Simulation summary

| Formula | Space group | Theory | Calculated band-gap energy [eV] |
|---|---|---|---|
| SrMnCl$_5$ | #15 | DFT-HSE06 | 2.36 |
| BiNF$_3$ | #15 | DFT-HSE06 | 6.57 |